Simulation summary

[r2SCAN] Sc₆Te₂Se(213̄0) surface [P6̄2m]: specific surface energy = 1.04 J/m^2